Computed values

compound & symmetry & system & theory & remark & result & lab value \\
\hline
Hf3FeRh2 & P4/mmm & Ni substituting for Rh, 1 in 8 & PET-OMat-S (machine-learned potential) & - & substitution energy 1.0 eV & - \\
NaHgSe & C2/m & neutral missing mercury atom, 24-atom simulation cell & PBEsol & doubtful: the cell, or its vacuum, may be too small for this result & theoretical widest gap near the Fermi level 1.315 eV; theoretical gap between filled and empty levels 1.315 eV & - \\
SnNb$_2$O$_6$ & C2/c & tantalum-for-niobium substitution, substitution level 1/8 & r2SCAN & - & theoretical widest gap near the Fermi level 1.960 eV; theoretical gap between filled and empty levels 1.960 eV & undoped SnNb2O6 (C2/c): optical gap = 2.3 eV (powder, diffuse reflectance) \\
V$_2$FeGa & Ama2 & neutral missing vanadium atom (site 2 of 2), 32-atom supercell, referenced to the pure elements & r2SCAN & - & formation energy 2.8 eV & - \\
Sc$_2$Pd$_2$Pb & P4/mbm & neutral missing lead atom, 30-atom simulation cell & r2SCAN & - & mean outward shift of the defect site's first shell of neighbours -0.005 Å; largest shift of a host atom 0.034 Å & - \\
SrV3O8 & C2/m & - & LDA & doubtful: it includes the strain energy of another functional's geometry & formation energy -2.9 eV/atom & - \\
HfSnO$_4$ & Pnc2 & - & PBEsol & doubtful & hole mass (harmonic mean over directions) 2.365 m_e & - \\
CuSbTe & Pnma & (100) face, thickness t = 12.8 Å & HSEsol & - & theoretical band gap 0.7 eV & - \\
Cd$_3$ZnSn$_2$O$_8$ & Pm & neutral zinc-on-tin antisite defect (site 2 of 2), 28-atom supercell, referenced to the pure elements & r²SCAN+D3(BJ) & doubtful: it includes the strain energy of another functional's geometry & formation energy 4.7 eV & - \\
CaCu$_{11}$Si & P$\bar{1}$ & neutral silicon-on-copper antisite defect (next to 8 Cu and 2 Si), 26-atom simulation cell & r2SCAN & - & mean outward shift of the defect site's first shell of neighbours -0.012 Å; largest shift of a host atom 0.077 Å & - \\
AlB2-type VB2 & P6/mmm & Na substituting for V, 1 in 8 & PBEsol & - & substitution energy 3.9 eV & - \\
BaRu$_2$Sb$_2$ & Fmmm & - & r2SCAN & - & volume 25 Å³/atom & - \\
Zr4AuGa & P4/mcc & (101) surface, 8.4 Å film & HSE06 & - & work function 3.6 eV & - \\
YbCo$_3$ & R$\bar{3}$m & - & PBEsol & - & lattice constant c 23.74 Å & - \\
Mg$_2$CdZn$_2$Se$_5$ & Imm2 & (100) face, thickness t = 4.1 Å & HSE06 & - & mean distance to the nearest neighbour 2.429 Å; distance between the film's outermost nuclei 2.929 Å; shortest distance between two atoms 2.375 Å & - \\
H$_2$V$_2$O$_5$ & C2/m & - & r2SCAN & - & shortest distance between two atoms 1.003 Å & - \\
HfZrMoZn & F$\bar{4}$3m & (110) face, thickness t = 7.0 Å & HSEsol+SOC & - & density of states within about 0.2 eV of the Fermi level 0.742 states/eV per atom & - \\
GeS$_2$ & P4$_2$/nmc & tungsten-for-germanium substitution, substitution level 1/8 & r²SCAN+D3(BJ) & - & lattice constant a 3.523 Å; lattice constant c 10.87 Å; mean distance from the doped site to its 4 nearest neighbours 2.213 Å; change in volume per atom 1.392 % & - \\
Al$_5$PAsSb$_3$ & Imm2 & (010) face, thickness t = 6.3 Å & SOGGA & doubtful & work function 4.8 eV & - \\
BaTlO6I & P312 & F substituting for O, 1 in 18 & PBEsol & - & net spin moment of the cell 1 μB; largest spin moment on one atom 0.202 μB & - \\
Ti2Rh3 & - & (001) film, about 8 Å thick, with Co for the outermost Rh & r²SCAN+SOC & doubtful & theoretical band gap 0.0 eV & - \\
MgLa$_2$Y & P4mm & - & PBEsol & - & density of states within about 0.4 eV of the Fermi level 1.242 states/eV per atom & - \\
Ba$_3$SrV$_2$O$_8$ & Amm2 & - & HSE06 & - & largest spin moment on one atom 0.970 μB & - \\
Pd$_5$Au$_2$Ag & Pbam & neutral silver-on-gold antisite defect, 32-atom simulation cell & MS-B86bl & - & density of states within about 0.4 eV of the Fermi level 1.071 states/eV per atom & - \\
TaNb$_5$C$_3$ & R3 & neutral missing tantalum atom, 36-atom simulation cell & mTASK & - & density of states within about 0.4 eV of the Fermi level 0.427 states/eV per atom & - \\
GaGeSb & R$\bar{3}$m & - & SevenNet-l3i5 (machine-learned potential) & without LO-TO splitting & highest zone-center phonon 217 cm-1 & - \\
BeCdSe$_2$ & Pna2$_1$ & - & PET-OMat-S (machine-learned potential) & - & volume 23 Å³/atom & - \\
Mg$_2$Si & P4/nmm & (100) face, thickness t = 6.2 Å & r²SCAN+rVV10 & doubtful: it includes the strain energy of another functional's geometry & surface energy 1.0 J/m2 & - \\
WTiO4 & I41md & (110) surface, 11.9 Å film & HSE06 & - & theoretical band gap 0.0 eV & - \\
MgNi$_2$P$_2$ & I4/mmm & - & LDA & - & density of states within about 0.4 eV of the Fermi level 0.433 states/eV per atom & - \\
CoNiAgCu & Pmm2 & palladium-for-silver substitution, substitution level 1/8 & r2SCAN & - & density of states within about 0.4 eV of the Fermi level 0.682 states/eV per atom; spin polarisation near the Fermi level -55.67 %; net spin moment of the cell 19.97 μB; largest spin moment on one atom 2.067 μB & - \\
ScSi$_2$NbO$_8$ & I$\bar{4}$ & gallium-for-silicon substitution (site 2 of 2), substitution level 1/4 & r2SCAN & - & net spin moment of the cell 1 μB; largest spin moment on one atom 0.108 μB & - \\